First-principles data

r²SCAN+rVV10//rev-vdW-DF2 gives Cu(hfac)(vtms) adsorbed on Al-terminated θ-CuAl2(001) precovered with 13.7 H per nm² (1.83 nm² cell, hfac: hexafluoroacetylacetonate, vtms: vinyltrimethylsilane, SiC5H12) (remark: the same calculation in rev-vdW-DF2 missed its lab check on clean surfaces; the surface itself rearranges; the layer rearranges into a higher form than its reference, and a lower one may exist; it may split as it lands; may include a further rebuilding of the surface; it binds differently on the clean surface) a change in adsorption energy from the clean surface (positive if weaker) of 0.85 eV. r²SCAN molecular dynamics predicts that the recoil ejection of Cl from the surface of initially bare Cu(110), then modified (added Cl: 11.2 per nm²) (kick along the outward normal to the Cl atom, which has 2 Cl-Cu bonds to the surface and is outermost, 0.72 nm² cell at 0 K, one trajectory after a recoil of 4.817 eV) has a kinetic energy of the Cl along the normal (at 10.17 fs) of 4.33 eV, a kinetic energy of the Cl along the normal (at 21.81 fs) of 3.39 eV, a kinetic energy of the Cl along the normal (at 34.98 fs) of 2.53 eV, a kinetic energy of the Cl along the normal (at 49.89 fs) of 1.89 eV, a kinetic energy of the Cl along the normal (at 66.52 fs) of 1.45 eV and a kinetic energy of the Cl along the normal (at 84.66 fs) of 1.20 eV. HSE06 ΔSCF on r²SCAN geometries predicts that an O atom (neighbours In at 1.99 Å (which has 4 O), In at 2.15 Å (5 O), In at 2.21 Å (5 O); 1.94 Å from the defect) at an O vacancy (charge +2; the missing O was bonded to 3 In; nearest metals In at 1.9 Å, In at 2.0 Å, In at 2.2 Å, In at 3.7 Å and In at 3.9 Å) in amorphous InZnO_x (In/Zn = 5/1) (remark: not checked against measurements; a learned potential made the glass; without the cell's charged background, about 0.2 eV higher per unit of positive charge) has a core-level O 1s binding-energy shift (relative to its element's mean in the defect-free film) of 0.38 eV. HSE06 on r²SCAN geometries predicts that an O atom (bonded to 1 In, 1 Ga and 2 Zn at 1.87 to 2.57 Å) in amorphous InGaZnO_x (In/Ga/Zn molar ratio 2/1/2) (pristine structure from quench run 6) (remark: such values missed their lab check; a learned potential made the glass) has a quadrupole coupling C_Q of ¹⁷O of -2.92 MHz.